Calculated properties

[LDA] Cs2Cd2OSe2 in C2/m: V/N = 27 A^3/atom
[PBEsol] Ba4SrTe5 in R-3m: V/N = 41 A^3/atom
[r2SCAN] Na3Sr3Zn3BiAs2 in Imm2: V/N = 27 A^3/atom
[PBEsol] In2GaPAs2 in Cm: V/N = 25 A^3/atom